In experiments on LiH (Fm-3m), the density is 0.77 g/cm³ (293 K, approximate) and the cohesive energy is 112.5 kcal/mol (298 K). DFT-r2SCAN gives NaCl-type LiH a density of 0.82 g/cc and an E_coh of 2.42 eV/atom. r2SCAN+rVV10 predicts that rhombohedral Tl15Sm15In2Se32 [No. 166] (no spin) has a density of 7.09 g/cc. r2SCAN+rVV10 gives orthorhombic CaThIr [No. 62] a density of 9.73 g/cc, an E_hull (compound itself excluded from the hull) of 105 meV/atom, an E_coh of 5.98 eV/atom and a D(EF) of 0.84 per eV per atom. r2SCAN+D4 gives YBi2O4I [P4/mmm] a density of 7.92 g/cc and an E_hull (compound itself excluded from the hull) of -63 meV/atom.